platinum dialuminide (Fm3̄m), solute La atoms, rich limits set by the pure elements or spontaneous vacancies, ignoring other compounds; r2SCAN (remark: this method missed its lab check; may not be converged with the cell's size; this route is in doubt); Q (V_Al mechanism, equilibrium, Pt-rich, from the most stable site) 0.91 eV; equilibrium activation energy for diffusion by the Al vacancy mechanism, relative to its most stable site (Al-rich limit) 3.08 eV
OsAl (Pm3̄m), solute W atoms, rich limits set by the pure elements or spontaneous vacancies, ignoring other compounds; RPBE on r2SCAN geometries (remark: the same calculation in r2SCAN missed its lab check); Q (V_Al mechanism, equilibrium, Os-rich, from the most stable site) 7.15 eV; equilibrium activation energy for diffusion by the Al vacancy mechanism, relative to its most stable site (Al-rich limit) 7.88 eV
CuAl2 (I4/mcm), dissolved Cd, rich limits set by the pure elements or spontaneous vacancies, ignoring other compounds; PBEsol on r2SCAN geometries (remark: the same calculation in r2SCAN missed its lab check; this route is in doubt); Q (V_Al mechanism, equilibrium, Cu-rich, from the most stable site) 1.73 eV; equilibrium activation energy for diffusion by the Al vacancy mechanism, relative to its most stable site (Al-rich limit) 2.00 eV
rhodium aluminide (Pm3̄m), solute Sn atoms, rich limits set by the pure elements or spontaneous vacancies, ignoring other compounds; RPBE on r2SCAN geometries (remark: the same calculation in r2SCAN missed its lab check); Q (V_Al mechanism, equilibrium, Rh-rich, from the most stable site) 1.61 eV; equilibrium activation energy for diffusion by the Al vacancy mechanism, relative to its most stable site (Al-rich limit) 3.20 eV
niobium trialuminide (I4/mmm), solute Mn atoms, rich limits set by the pure elements or spontaneous vacancies, ignoring other compounds; PBEsol on r2SCAN geometries (remark: the same calculation in r2SCAN missed its lab check); Q (V_Al mechanism, equilibrium, Nb-rich, from the most stable site) 3.03 eV; equilibrium activation energy for diffusion by the Al vacancy mechanism, relative to its most stable site (Al-rich limit) 5.18 eV
titanium trialuminide (I4/mmm), solute Nb atoms, rich limits set by the pure elements or spontaneous vacancies, ignoring other compounds; RPBE on r2SCAN geometries (remark: the same calculation in r2SCAN missed its lab check; this route is in doubt); Q (V_Al mechanism, equilibrium, Ti-rich, from the most stable site) 2.89 eV; equilibrium activation energy for diffusion by the Al vacancy mechanism, relative to its most stable site (Al-rich limit) 5.48 eV
Al3Sc (Pm-3m), dissolved Bi, rich limits set by the pure elements or spontaneous vacancies, ignoring other compounds; optB86b-vdW on r2SCAN geometries (remark: the same calculation in r2SCAN missed its lab check); equilibrium activation energy for diffusion by the Al vacancy mechanism, relative to its most stable site (Al-rich limit) 1.98 eV; Q (V_Al mechanism, equilibrium, Sc-rich, from the most stable site) 1.34 eV
Ni₂Al₃ (P3̄m1), solute Hf atoms, rich limits set by the pure elements or spontaneous vacancies, ignoring other compounds; r2SCAN (remark: this method missed its lab check; this route is in doubt); Q (V_Al mechanism, equilibrium, Ni-rich, from the most stable site) 2.74 eV; equilibrium activation energy for diffusion by the Al vacancy mechanism, relative to its most stable site (Al-rich limit) 3.81 eV
ScAl (Pm-3m), dissolved Ru, rich limits set by the pure elements or spontaneous vacancies, ignoring other compounds; PBEsol on r2SCAN geometries (remark: the same calculation in r2SCAN missed its lab check; this route is in doubt); Q (V_Al mechanism, equilibrium, Sc-rich, from the most stable site) 3.19 eV; equilibrium activation energy for diffusion by the Al vacancy mechanism, relative to its most stable site (Al-rich limit) 4.12 eV